Computed values

Crystal; Case; Functional; Remark; Arrhenius activation energy of the surface reaction starting from the adsorbed state at 250 °C [eV]; log10(k/s⁻¹) from the adsorbed state at 250 °C; log10(k_rev/s⁻¹) at 250 °C; Base-10 logarithm of the reactive sticking coefficient, 250 °C
amorphous HfO2 with 6.7 OH per 100 Å² of surface; "reaction O-H* + Hf(MeCp)2Me(OMe) → O-Hf(MeCp)2Me* + MeOH (Hf(MeCp)2Me(OMe) = methoxo(methyl)bis(methylcyclopentadienyl)hafnium) at a full inhibitor layer of ethanol (bound by EtOH + OH* → C2H5O* + H2O; 5.9 per nm²), 1.19 nm² supercell, gas pressure 10 Pa"; transition-state theory on ωB97M-V//r2SCAN+rVV10; "not checked against measurements; a surface atom is drawn up, over an unknown barrier; an unconfirmed saddle; one patch of a glass that a learned potential made; with estimated vibrations"; 2.98; -17.9; 4.3; -27.9